First-principles data

[HSE06 ΔSCF on r²SCAN geometries] low-density a-InGaZnO₄ model with ρ = 4.75 g·cm⁻³, Ga atom (neighbours O at 1.84, 1.85, 1.86 and 1.95 Å; nearest metal Ga at 3.20 Å; 1.86 Å from the defect) at an O vacancy (charge +2; the missing O was bonded to 1 In and 2 Ga; nearest metals Ga at 1.9 Å, Ga at 2.0 Å, In at 2.4 Å, Ga at 3.3 Å and Ga at 3.5 Å) (remark: not checked against measurements; a learned potential made the glass; without the cell's charged background, about 0.2 eV higher per unit of positive charge): core-level Ga 2p binding-energy shift (relative to its element's mean in the defect-free film) = 0.54 eV
[HSE06 ΔSCF on r²SCAN geometries] amorphous 1:3:6 indium-gallium-zinc oxide, nearest metal to an H on metal at an O vacancy holding one H (charge -1; with two electrons trapped on metals) (remark: not checked against measurements; a learned potential made the glass; without the cell's charged background, about 0.2 eV higher per unit of positive charge; some sites may ionize in a larger cell; most sites are probably less stable than at charge +1): core-level Ga 2p binding-energy shift (relative to its element's mean in the defect-free film, mean over 6 sites where that is Ga) = 0.18 eV, core-level Ga 2p binding-energy shift (relative to its element's mean in the defect-free film, lowest of 6 sites where that is Ga) = -0.25 eV, core-level Ga 2p binding-energy shift (relative to its element's mean in the defect-free film, highest of 6 sites where that is Ga) = 0.53 eV
[r²SCAN ΔSCF on HSE06 geometries] amorphous HfO2 on amorphous InGaZn4O7, Ga atom (bonded to 5 O at 1.86 to 2.00 Å; 5.9 Å into the amorphous InGaZn4O7 from the interface) in a stack (remark: atoms' shifts narrowly missed their lab check; one small model of the interface): core-level Ga 2p binding-energy shift (relative to the mean line inside the amorphous InGaZn4O7) = 0.00 eV
[LAK ΔSCF on r²SCAN geometries] amorphous 1:3:2 indium-gallium-zinc oxide, Ga atom (neighbours O at 1.77, 1.80 and 1.81 Å; nearest metal Ga at 2.83 Å; 2.32 Å from the defect) at an O vacancy (charge +2; the missing O was bonded to 2 Ga and 1 Zn; nearest metals Ga at 2.3 Å, Zn at 2.7 Å, Ga at 3.2 Å, Ga at 3.4 Å and Zn at 3.5 Å) (remark: not checked against measurements; a learned potential made the glass; without the cell's charged background, about 0.2 eV higher per unit of positive charge): core-level Ga 2p binding-energy shift (relative to its element's mean in the defect-free film) = 0.82 eV